Calculated properties

At the DFT (PBEsol) level, Cu3Pt (space group P-6m2, no. 187) shows a volume of 12.5 Å³/atom.

In experiments on unstrained GaAs (F-43m), the electron mass is 0.067 m_e (bulk). At the DFT (PBEsol) level, zinc-blende GaAs (space group F-43m) (-4.5% biaxial strain in the (111) plane, other dimensions held) (remark: doubtful) shows a mean electron mass of 0.15 m_e.